the reactant complex of the gas-phase ligand exchange WH(O)F3 + AlH3 → WH2(O)F2 + AlH2F, singlet / ωB97X-D3(BJ) / W–F distance (bond broken in the reaction) 1.84 Å / W-F MBO (bond broken on reaction) 1.09 / Al–H distance (bond broken in the reaction) 1.79 Å / Al-H MBO (bond broken on reaction) 0.31 / r(W–H) for the bond made in the reaction 1.85 Å / W-H Mayer bond order (bond formed by the reaction) 0.62
product complex for the gas-phase ligand-exchange reaction WH2F4 + AlH3 → WH3F3 + AlH2F, spin singlet / ωB97X-D3(BJ) / W–F distance (bond broken in the reaction) 2.15 Å / W-F MBO (bond broken on reaction) 0.31 / Al–H distance (bond broken in the reaction) 4.25 Å / Al-H MBO (bond broken on reaction) 0.00 / r(W–H) for the bond made in the reaction 1.68 Å / W-H Mayer bond order (bond formed by the reaction) 0.93
the gas-phase protolysis W(OH)2F4 + H2O → W(OH)3F3 + HF / ωB97X-D3(BJ) / W–F interatomic distance for the bond that reacts in the first reactant 1.86 Å / Mayer bond index for the W-F bond that reacts in the first reactant 1.01 / q(W) (Hirshfeld, reactant 1) 0.93 e / bond distance d(H–O) (reactant 2, reacting bond) 0.96 Å / H–O Mayer bond order in the second reactant (reacting bond) 1.00